{"compound": "NaAlBr4", "space_group": "I41/a, No. 88", "method": "hybrid DFT (HSE06)", "calculated band gap Eg [eV]": 5.26}
{"compound": "Cs2TeSe2", "space_group": "Imm2, No. 44", "method": "r²SCAN+rVV10", "calculated band gap Eg [eV]": 0.90}
{"compound": "K2NbO3(OH)", "space_group": "Cm", "method": "hybrid DFT (HSE06)", "calculated band gap Eg [eV]": 3.38}
{"compound": "KSrP", "space_group": "Pnma, No. 62", "method": "hybrid DFT (HSE06)", "calculated band gap Eg [eV]": 2.20}
{"compound": "YH2Se2Br", "space_group": "P21/m", "method": "hybrid DFT (HSE06)", "calculated band gap Eg [eV]": 2.51}
{"compound": "BaYCuS3", "space_group": "Cmcm, No. 63", "method": "r²SCAN+rVV10", "calculated band gap Eg [eV]": 1.37}
{"compound": "CsAsS2O8", "space_group": "P1", "method": "hybrid DFT (HSE06)", "calculated band gap Eg [eV]": 6.03}
{"compound": "BeCrO4", "space_group": "P3121, No. 152", "method": "TASK", "calculated band gap Eg [eV]": 3.08}
{"compound": "CaMgSn2", "space_group": "P4/mmm, No. 123", "method": "DFT-PBEsol", "calculated band gap Eg [eV]": 0.00}
{"compound": "(NO2)BrF6", "space_group": "P2/m, No. 10", "method": "r²SCAN+D4", "calculated band gap Eg [eV]": 2.55}
{"compound": "CsAgF6", "space_group": "R-3, No. 148", "method": "DD-r²SCANH with spin-orbit coupling", "calculated band gap Eg [eV]": 5.70}
{"compound": "ordered CsBr2.25Cl0.75", "space_group": "Pm, No. 6", "method": "DD-r²SCANH with spin-orbit coupling", "calculated band gap Eg [eV]": 4.53}
{"compound": "PbI2", "space_group": "Pnma, No. 62", "method": "hybrid DFT (HSE06)", "calculated band gap Eg [eV]": 3.01, "observed": "PbI2 (hexagonal, P-3m1): band gap = 2.32 eV (298 K)"}
{"compound": "CaZn(SeCN)4", "space_group": "P-1, No. 2", "method": "DFT (r2SCAN)", "calculated band gap Eg [eV]": 3.37}
{"compound": "CuPt-type In0.5Ga0.5As", "method": "hybrid DFT (HSE06)", "calculated band gap Eg [eV]": 0.50, "observed": "In0.5Ga0.5As (alloy, F-43m): band gap = 0.75 eV"}
{"compound": "LiLuO2", "space_group": "Pnma, No. 62", "method": "hybrid DFT (HSE06)", "calculated band gap Eg [eV]": 6.12}
{"compound": "ZnGeAsP", "space_group": "I212121, No. 24", "method": "DFT (r2SCAN)", "calculated band gap Eg [eV]": 1.16}
{"compound": "RbAu2", "space_group": "P6/mmm, No. 191", "method": "r²SCAN+rVV10", "calculated band gap Eg [eV]": 0.00}
{"compound": "AuPO4", "space_group": "Ibam, No. 72", "method": "hybrid DFT (HSE06)", "calculated band gap Eg [eV]": 2.29}
{"compound": "PON", "space_group": "Cc, No. 9", "method": "hybrid DFT (HSE06)", "calculated band gap Eg [eV]": 6.72}
{"compound": "LuSbO3", "space_group": "R3m, No. 160", "method": "hybrid DFT (HSE06)", "calculated band gap Eg [eV]": 4.67}
{"compound": "TlIn2Bi2", "space_group": "P-3m1, No. 164", "method": "r²SCAN+rVV10", "calculated band gap Eg [eV]": 0.00}
{"compound": "Hg5Sn2F12", "space_group": "P-1, No. 2", "method": "hybrid DFT (HSE06)", "calculated band gap Eg [eV]": 2.49}
{"compound": "ScNi2Si2", "space_group": "I4/mmm, No. 139", "method": "DFT-PBE", "calculated band gap Eg [eV]": 0.00}
{"compound": "YTiO3Cl", "space_group": "C2/m, No. 12", "method": "hybrid DFT (HSE06)", "calculated band gap Eg [eV]": 4.92}
{"compound": "Rb2MoO3F2", "space_group": "Pm, No. 6", "method": "hybrid DFT (HSE06)", "calculated band gap Eg [eV]": 4.89}
{"compound": "Ba3Ir2H12", "space_group": "P-3m1, No. 164", "method": "hybrid DFT (HSE06)", "calculated band gap Eg [eV]": 4.43}
{"compound": "Na2AgAs", "space_group": "Cmcm, No. 63", "method": "hybrid DFT (HSE06)", "calculated band gap Eg [eV]": 1.22}
{"compound": "TiNi2Zn2", "space_group": "I4/mmm", "method": "DFT-PBE", "calculated band gap Eg [eV]": 0.00}
{"compound": "ordered Rb0.5Na0.5IO3", "space_group": "Pc, No. 7", "method": "DFT (r2SCAN)", "calculated band gap Eg [eV]": 3.42}
{"compound": "Pb4AsSe3", "space_group": "R-3m", "method": "DFT (r2SCAN)", "calculated band gap Eg [eV]": 0.00}
{"compound": "CoPS4", "space_group": "C2/m, No. 12", "method": "r²SCAN+rVV10", "calculated band gap Eg [eV]": 0.92}